Within PBEsol on r2SCAN geometries, one impact of a neutral 25 eV Ar atom on surface obtained by adding 13.5 F atoms per nm² to pristine Si(100) with tilted dimers in p(2×2) order (incident along the normal, on a line that passes 0.72 Å from F 1.0 Å above the top and 1.81 Å from Si 0.2 Å below the top, slab at 0 K, at the moment of the greatest force on the projectile) (remark: not checked against measurements; one trajectory, not a mean) is found to have a potential energy (relative to the slab at rest and the projectile far away) of 8.32 eV.